Calculated properties

formula	space group	case	functional	remark	surface energy γ [J/m2]
(10-11)-oriented ScV2Re3C4 surface	P6_3/mmc	-	r²SCAN	-	2.76
(10-17)-oriented Ta2W2C3 surface	R-3m	-	r²SCAN	-	1.80
(110)-oriented TiW surface	Fd-3m	-	r2SCAN+rVV10	-	2.82
Ca3Co3Fe2O12	Ia-3d	(100) surface	r2SCAN+U	-	1.02
(10-12)-oriented Zr2Os3Zn surface	P6_3/mmc	-	r²SCAN	-	2.32
(112)-oriented Fe5AlB2 surface	I4/mcm	-	r²SCAN	-	2.28
NaInSnO4	P21/c	(001) surface	r²SCAN	-	1.00
(2-1-14)-oriented SnReCl6 surface	P-31c	-	r2SCAN+rVV10	perhaps lowered by a distortion	0.15
(102)-oriented Cs10MoAs14O3SI2 surface	P1	-	r2SCAN+rVV10	-	0.22
CsSb	P212121	(101) surface	r2SCAN+rVV10	-	0.21
(113)-oriented V7Tc7Ni3Al4B14 surface	Amm2	spin polarization neglected	r²SCAN	-	2.42
(011)-oriented K3SnOF5 surface	P2_1	-	r²SCAN	-	0.34